When Hf2ZnN (R-3m, rhombohedral) is calculated with DFT (LDA) (remark: doubtful: it includes the strain energy of another functional's geometry), the enthalpy of formation is -1.28 eV atom⁻¹. When BaSr2Ru3O9 (R3m) is calculated with DFT (PBEsol), the enthalpy of formation is -1.90 eV atom⁻¹. When Ba2MgBi2 (Ibam, orthorhombic) is calculated with PET-MAD-S 1.6 (machine-learned potential), the enthalpy of formation is -1.04 eV atom⁻¹. We ran DFT (r2SCAN) on ZnCd3Ga2N2O4 (P1, triclinic) and found that its enthalpy of formation is -1.09 eV atom⁻¹. When Lu8O8H3F5 (R3m) is calculated with SevenNet-l3i5 (machine-learned potential), the enthalpy of formation is -3.29 eV atom⁻¹. We ran OFR2 on Co8Fe4Si3Ge (Pm-3m, cubic) (remark: doubtful: it includes the strain energy of another functional's geometry) and found that its enthalpy of formation is -0.33 eV atom⁻¹. When Pd2ZnIn (Fm-3m, cubic) is calculated with hybrid DFT (HSE06) (remark: doubtful: it includes the strain energy of another functional's geometry), the enthalpy of formation is -0.70 eV atom⁻¹. When Zr3GaC (Cmcm, orthorhombic) is calculated with r²SCAN+D3(BJ)-ATM, the enthalpy of formation is -0.82 eV atom⁻¹. We ran DFT (PBEsol) on Ag2AuNTe4 (P-42_1m, tetragonal) and found that its enthalpy of formation is 0.35 eV atom⁻¹. We ran PET-OMat-S (machine-learned potential) on WRu3Si2 (P4/mmm, tetragonal) and found that its enthalpy of formation is -0.44 eV atom⁻¹. We ran DFT (PBEsol) on CuBiSe2 (Pnma, orthorhombic) and found that its enthalpy of formation is -0.24 eV atom⁻¹. As measured, CuBiSe2 (phase not stated) has a formation enthalpy of -105.9 kJ/mol (298 K, EMF). We ran DFT (r2SCAN) on Sc3CoIn2 (P4/mmm, tetragonal) and found that its enthalpy of formation is -0.53 eV atom⁻¹. When MoGeSi (P4/nmm, tetragonal) is calculated with r²SCAN+SOC (remark: doubtful: it includes the strain energy of another functional's geometry), the enthalpy of formation is -0.31 eV atom⁻¹. When Ga4SeS3 (Cm) is calculated with DFT (LDA), the enthalpy of formation is -0.72 eV atom⁻¹. When Ag4TeO5 (I4/m) is calculated with DFT (PBEsol), the enthalpy of formation is -0.43 eV atom⁻¹. When In2B4SbAs5 (Cm) is calculated with PET-OMAD-S (machine-learned potential), the enthalpy of formation is 0.20 eV atom⁻¹.